First-principles data

DFT (PBE) gives monoclinic YSc2InN4 (space group P2/m) a calculated minimum direct energy gap of 0.809 eV.